Computed values

r2SCAN+U run on Fr2Fe3F8 [C2/m, #12] finished: VB1–VB2 splitting in the spin channel of the VBM = 0.00 eV, energy distance to the opposite-spin VBM = 1.53 eV
r2SCAN run on La3NiInS7 [P63] finished: VB1–VB2 splitting in the spin channel of the VBM = 0.00 eV
r2SCAN+U+rVV10 run on Rb3TlMn2Br8 [P-3m1, #164] finished: VB1–VB2 splitting in the spin channel of the VBM = 0.32 eV
r2SCAN+U run on CoGaCrO4 [P4122, #91] finished: VB1–VB2 splitting in the spin channel of the VBM = 0.00 eV
r2SCAN run on SrTcO3 [Imma, #74] finished: VB1–VB2 splitting in the spin channel of the VBM = 0.01 eV
r2SCAN+U run on Co2Te3O7(SeO3) [Pnma] finished: VB1–VB2 splitting in the spin channel of the VBM = 0.00 eV
r2SCAN+U+rVV10 run on HgMnI2 [R-3m, #166] finished: VB1–VB2 splitting in the spin channel of the VBM = 0.01 eV
r2SCAN+rVV10 run on TlGa2Cl8 [C2/m, #12] finished: VB1–VB2 splitting in the spin channel of the VBM = 1.05 eV
r2SCAN+U run on CoGeIrO6 [P-31c, #163] finished: VB1–VB2 splitting in the spin channel of the VBM = 0.04 eV
r2SCAN run on Li6AmO6 [R-3m] finished: VB1–VB2 splitting in the spin channel of the VBM = 0.00 eV
r2SCAN+U run on FeScTeO6 [P42nm, #102] finished: VB1–VB2 splitting in the spin channel of the VBM = 0.29 eV
r2SCAN+U run on Mn4Ta2O9 [Cc, #9] finished: VB1–VB2 splitting in the spin channel of the VBM = 0.06 eV
r2SCAN+rVV10 run on LiTlTcBr6 [P-31c, #163] finished: VB1–VB2 splitting in the spin channel of the VBM = 0.14 eV
r2SCAN+rVV10 run on Ba2Mn2Sb2O [P63/mmc, #194] finished: VB1–VB2 splitting in the spin channel of the VBM = 0.00 eV
r2SCAN run on Mn2GaCr3S8 [R-3m, #166] finished: VB1–VB2 splitting in the spin channel of the VBM = 0.00 eV
r2SCAN run on GdCu2O4 [I41/a, #88] finished: VB1–VB2 splitting in the spin channel of the VBM = 0.78 eV
r2SCAN run on KVP2S7 [C2, #5] finished: VB1–VB2 splitting in the spin channel of the VBM = 0.11 eV
r2SCAN run on YOs3O9 [P21/m, #11] finished: VB1–VB2 splitting in the spin channel of the VBM = 0.00 eV
r2SCAN run on RbCr(SeO4)2 [P-3, #147] finished: VB1–VB2 splitting in the spin channel of the VBM = 0.18 eV
r2SCAN+U+rVV10 run on LiTl2MnCl5 [Cmc21, #36] finished: VB1–VB2 splitting in the spin channel of the VBM = 0.26 eV
r2SCAN run on Sr3Ag2Fe2O5S2 [I4/mmm] finished: VB1–VB2 splitting in the spin channel of the VBM = 0.00 eV
r2SCAN+rVV10 run on La2MnSnSe5 [Cmc21, #36] finished: VB1–VB2 splitting in the spin channel of the VBM = 0.16 eV
r2SCAN+U run on tetragonal LiMnO2 finished: VB1–VB2 splitting in the spin channel of the VBM = 0.06 eV
r2SCAN run on tetragonal LaFeAsO finished: VB1–VB2 splitting in the spin channel of the VBM = 0.63 eV